{"formula": "clean Pt(111) surface", "case": "one impact of a neutral 6.8 eV Xe atom, incident at 45° from the normal, on a line that passes 1.30 Å from Pt at the top and 0.93 Å from Pt at the top, slab at 0 K", "xc": "r2SCAN molecular dynamics", "remark": "not checked against measurements; one trajectory, not a mean", "final translational energy E_f of scattered Xe [eV]": 3.58, "retained energy fraction of reflected Xe [%]": 52.6, "exit angle of the scattered Xe from the surface normal [deg]": 54, "angle through which the reflected Xe projectile is deflected from its original direction [deg]": 82}